Simulation summary

At the r2SCAN level, Y4IrSi3 (space group Pmm2) shows a field gradient Vzz (Ir) of -24.9 ×10²¹ V/m², a field gradient's asymmetry (Ir) of 0.50, a quadrupole coupling size (Ir) of 491 MHz and a highest NQR line (Ir) of 256 MHz. According to r2SCAN, monoclinic Mg$_{8}$PtGa$_{2}$ (space group C2/m) has a field gradient Vzz (Pt) of -8.56 ×10²¹ V/m² and a field gradient's asymmetry (Pt) of 0.12.